{"compound": "ZnNi2Br6", "space_group": "P-31m", "system": "on the lattice of CdNi2Br6", "method": "rVV10", "remark": "doubtful", "hole effective mass (harmonic mean over directions) [m₀]": 1.095}
{"compound": "BeMn3Te4", "space_group": "P-4m2", "system": "+0.75% uniaxial strain along [110]", "method": "r²SCAN", "remark": "doubtful", "hole effective mass (harmonic mean over directions) [m₀]": 0.768}
{"compound": "Ta2Pd2AlIn", "space_group": "P-4m2", "method": "HISS", "remark": "doubtful", "hole effective mass (harmonic mean over directions) [m₀]": 0.165}
{"compound": "Sn2GeS6", "space_group": "R-3", "system": "at 3 GPa", "method": "r²SCAN+rVV10", "hole effective mass (harmonic mean over directions) [m₀]": 0.648}
{"compound": "Se2S", "space_group": "P1", "method": "HSE06+D3", "remark": "doubtful", "hole effective mass (harmonic mean over directions) [m₀]": 1.359}
{"compound": "CH4N2Se", "space_group": "P-421m", "system": "+3% biaxial strain in the (001) plane, other dimensions held", "method": "rVV10", "remark": "doubtful", "hole effective mass (harmonic mean over directions) [m₀]": 2.222}
{"compound": "Sn4TeS7", "space_group": "P3m1", "system": "+3% biaxial strain in the (0001) plane, other dimensions held", "method": "r²SCAN+rVV10", "remark": "doubtful", "hole effective mass (harmonic mean over directions) [m₀]": 2.348}
{"compound": "PbSnS2", "space_group": "Amm2", "system": "+2% biaxial strain in the (001) plane", "method": "r²SCAN+rVV10", "hole effective mass (harmonic mean over directions) [m₀]": 0.229, "energy relative to the unstrained structure [meV per atom]": 7.691, "direction-averaged in-plane stress σ_ip (positive for tension) [GPa]": 2.397}
{"compound": "C14H8Se2", "space_group": "P2_1/c", "system": "+1% biaxial strain in the (100) plane", "method": "rVV10", "remark": "doubtful", "hole effective mass (harmonic mean over directions) [m₀]": 2.146}
{"compound": "C7H7NO2S4", "space_group": "P2_1/c", "system": "at 1 GPa", "method": "PBEsol+D3(BJ)", "remark": "doubtful", "hole effective mass (harmonic mean over directions) [m₀]": 4.619}
{"compound": "LaSc3O6", "space_group": "Imm2", "method": "r²SCAN", "hole effective mass (harmonic mean over directions) [m₀]": 1.129}
{"compound": "Ag2MnF6", "space_group": "C2/m", "method": "vdW-DF-C09", "remark": "doubtful", "hole effective mass (harmonic mean over directions) [m₀]": 3.637}
{"compound": "CaIn2Te4", "space_group": "I422", "system": "-4.5% biaxial strain in the (001) plane", "method": "TASK", "hole effective mass (harmonic mean over directions) [m₀]": 0.446}
{"compound": "Si2SSe3", "space_group": "C2/m", "system": "C2/m order with 50% unlike pairs", "method": "LDA", "remark": "doubtful", "hole effective mass (harmonic mean over directions) [m₀]": 1.734}
{"compound": "ScY2GaN4", "space_group": "Cmmm", "method": "PBEsol", "hole effective mass (harmonic mean over directions) [m₀]": 0.294}
{"compound": "21R-SiC", "space_group": "R3m", "system": "at 2 GPa", "observed": "SiC (α, P63mc) at ambient pressure: hole mass 1 m_e (weighted average)", "method": "r²SCAN", "hole effective mass (harmonic mean over directions) [m₀]": 0.605}
{"compound": "C20H14N2", "space_group": "P-1", "method": "r²SCAN+D3(BJ)", "remark": "doubtful: the cell isn't fully relaxed", "hole effective mass (harmonic mean over directions) [m₀]": 3.032}
{"compound": "IrAuS4", "space_group": "P2/m", "system": "+1.5% biaxial strain in the (001) plane", "method": "PBEsol", "hole effective mass (harmonic mean over directions) [m₀]": 0.575, "energy relative to the unstrained structure [meV per atom]": 5.056, "direction-averaged in-plane stress σ_ip (positive for tension) [GPa]": 2.890}
{"compound": "Sr2MgH6", "space_group": "P-3m1", "method": "WC", "remark": "doubtful", "hole effective mass (harmonic mean over directions) [m₀]": 0.474}
{"compound": "Al2SSe2", "space_group": "I4_1md", "system": "at 4 GPa", "method": "PBEsol", "hole effective mass (harmonic mean over directions) [m₀]": 0.396}
{"compound": "GePbMg2O4", "space_group": "Pmm2", "method": "HLE17", "hole effective mass (harmonic mean over directions) [m₀]": 1.273}
{"compound": "Cs4CdZnGe2", "space_group": "C2/m", "system": "+3% biaxial strain in the (001) plane, other dimensions held", "method": "PBEsol", "hole effective mass (harmonic mean over directions) [m₀]": 0.553, "energy relative to the unstrained structure [meV per atom]": 6.160, "direction-averaged in-plane stress σ_ip (positive for tension) [GPa]": 0.827}
{"compound": "C7H7ClO4", "space_group": "P-1", "system": "+1.5% biaxial strain in the (010) plane", "method": "r²SCAN+D3(BJ)", "remark": "doubtful", "hole effective mass (harmonic mean over directions) [m₀]": 5.361}
{"compound": "Pb3CdSSe3", "space_group": "Imm2", "system": "+1% uniaxial strain along [100]", "method": "rVV10", "remark": "doubtful", "hole effective mass (harmonic mean over directions) [m₀]": 0.240}